Within WC, Pb4CdS5 in I4 is found to have a directional harmonic mean hole mass ⟨1/m_h*⟩⁻¹ of 0.369 m_0.

monoclinic C16H6F4N2O2 in P2_1/c was studied in HISS (remark: doubtful), where its directional harmonic mean hole mass ⟨1/m_h*⟩⁻¹ equals 5.980 m_0.